First-principles data

- Ag2Sr2SeSF2 [#99]: r2SCAN (remark: signs depend on the cell's orientation) ionic contribution to the electro-optic coefficient r33 0.50 pm/V, ionic contribution to the electro-optic coefficient r13 -0.03 pm/V, ionic contribution to the electro-optic coefficient r51 0.16 pm/V